Computed values

Crystal, Symmetry, Case, Theory, Result
YMoB4, Pbam, -, r2SCAN+rVV10, shear modulus 202 GPa; Young's modulus 466 GPa
CaLa4O6, "C2/m, No. 12", -, r²SCAN, formation energy -3.26 eV per atom
(100) Ir3O8Sr2 surface, "C2/m, No. 12", -, r²SCAN, ionization energy 2.02 eV
AsBaNaSe3, "P-3, No. 147", -, r2SCAN+D3, volume 29.2 Å³ per atom
Hf8Li3MgN16Zr4, "P4/mmm, No. 123", -, "r2SCAN, from the optical spectrum", plasma energy of the free electrons 4.87 eV
Ba2CuPd, "P63/mmc, No. 194", -, r2SCAN+rVV10, volume 36.1 Å³ per atom
Hf5C4Cl2, P-3m1, -, r²SCAN, volume 15.1 Å³ per atom
OS2Sc2, "Immm, No. 71", -, HSE, formation energy -2.45 eV per atom
H3NiSr, "Cmcm, No. 63", -, r²SCAN, density 4.26 g/cm³; energy above competing phases 17 meV/atom; cohesive energy 3.15 eV/atom
Zr5Pt3, P63/mcm, -, r²SCAN, bulk modulus 154 GPa
Ag2H2Pt, "Cmcm, No. 63", spin-orbit: if heavy, "Ziman's formula (on r2SCAN's electron-phonon coupling, with PBEsol's spin-orbit correction)", "rise of the phonon-limited resistivity with temperature at 300 K in r2SCAN, with any correction for spin-orbit coupling 0.386 % per K"
Hf2PtSe2, "I4/mmm, No. 139", -, r2SCAN+rVV10, volume 20.1 Å³ per atom